Q: What does LAK on r2SCAN geometries give for a Zn atom (bonded to 5 O at 1.96 to 2.21 Å) in amorphous phase of InGaZnO4 (3 K/ps quench) (pristine structure from quench run 7) (remark: such values missed their lab check; a learned potential made the glass)?
A: The ⁶⁷Zn quadrupolar coupling constant C_Q is -24.4 MHz.